ScAu (Pm-3m), r2SCAN-optimized structure
functional: RPA
cohesive energy: 4.40 eV per atom

Na2W2O7 (Cmce)
functional: r2SCAN
cohesive energy: 5.79 eV per atom

B1 GdAs
functional: r2SCAN+rVV10
cohesive energy: 5.44 eV per atom

rutile ZnF2 (P42/mnm), r2SCAN-optimized structure
functional: RPA
cohesive energy: 3.42 eV per atom
observed: cohesive energy = 3.63 eV per atom (heats of formation)

TaFe2 (P63/mmc)
functional: r2SCAN
cohesive energy: 5.83 eV per atom

ZnCr2O4 (Fd-3m)
functional: r2SCAN
cohesive energy: 5.11 eV per atom

Sr3Cr2O8 (R-3m)
functional: r2SCAN
cohesive energy: 5.41 eV per atom

alpha-CdSO4 (Pmn21)
functional: r2SCAN
cohesive energy: 4.10 eV per atom

ilmenite-type MgSiO3
functional: r2SCAN
cohesive energy: 5.92 eV per atom

Cs3Sb2Br9 (P-3m1)
functional: r2SCAN
cohesive energy: 2.71 eV per atom

RbBiGeS4 (P21/c)
functional: r2SCAN+rVV10
cohesive energy: 3.59 eV per atom

K3B6O10Cl (R3m)
functional: r2SCAN+rVV10
cohesive energy: 6.11 eV per atom

K3NaSn3Se8 (P4/nbm)
functional: r2SCAN
cohesive energy: 3.16 eV per atom

CuSe3Br (Pmna)
functional: r2SCAN+rVV10
cohesive energy: 2.92 eV per atom

natrotantite (Na2Ta4O11)
functional: r2SCAN
cohesive energy: 6.83 eV per atom

LaAu (Pnma)
functional: r2SCAN
cohesive energy: 4.56 eV per atom